Computed values

hexagonal Pd2Al3 in #194; PET-OMAD-S (machine-learned potential) (remark: doubtful: the cell is unstable against strain in DFT); C11: 100.3 GPa; C12: 128.4 GPa; C13: 100.6 GPa; C33: 182.5 GPa; C44: 60.87 GPa
FePt2Ni in P4/mmm; DFT-PBEsol; cell volume per atom: 13 Å3/atom
In6N3P2As in Pmm2; MACE-MPA-0 (machine-learned potential); lowest ω_opt(Γ) (< 0 if imaginary): -214.5 1/cm
rhombohedral LiLu2FeO6 in #148, parallel magnetic moments; PBEsol+U; cell volume per atom: 10 Å3/atom
Pb2Sb2Te3S2 in Cm; MACE-MPA-0 (machine-learned potential); formation enthalpy: -0.2 eV atom⁻¹
MoIr2 in P6/mmm; DFT-r2SCAN; cell volume per atom: 15 Å3/atom
Fe2Co7Pd3 in Cm; EAM (force field); G_Hill: 49.32 GPa; isotropic Young's modulus in the Voigt–Reuss–Hill (VRH) scheme: 135.0 GPa; ν (Hill average): 0.369; isotropic aggregate VP: 4.989 km/s; isotropic aggregate VS: 2.275 km/s; Debye temperature ΘD from the average sound velocity: 331.2 K
tetragonal Ti4NiAg in #123; DFT-HSE06; C33: 164.4 GPa; C44: 70.44 GPa; ν (Hill average): 0.312; isotropic aggregate VP: 5.793 km/s; isotropic aggregate VS: 3.026 km/s; Debye temperature ΘD from the average sound velocity: 401.8 K
L12 AgCu3 in #221; OFR2; cell volume per atom: 13 Å3/atom
monoclinic RbLi3Al4H4 in #6; DFT-PBEsol; cell volume per atom: 20 Å3/atom
monoclinic RuAgCu2 in #10, fixed NiAgCu2 cell; optB86b-vdW; near-Fermi-level density of states (DOS, window half-width ≈ 0.2 eV): 0.687 states/eV per atom; average vF: 3.755 10⁵ m/s
Na3NiO2 in P42/mnm; N12-SX; maximum spin magnetic moment on a single atom: 0.872 μB
tetragonal MnRh2In in #123, +1% (001) biaxial strain; DFT-PBEsol; near-Fermi-level density of states (DOS, window half-width ≈ 0.2 eV): 0.687 states/eV per atom; average vF: 2.323 10⁵ m/s; electron spin polarization in an energy window around EF: 71.89 %; maximum spin magnetic moment on a single atom: 3.578 μB; elastic strain energy: 2.310 meV atom⁻¹; average in-plane stress (tensile positive): 2.293 GPa
triclinic In4BiAs2 in #1; DFT-PBEsol; cell volume per atom: 28 Å3/atom
MgSn in Pm-3m; DFT-r2SCAN; formation enthalpy: 0.0 eV atom⁻¹
Hg3Zn2Se5 in Cm; PET-MAD-S 1.6 (machine-learned potential) (remark: without LO-TO splitting); ω_max(Γ): 209 1/cm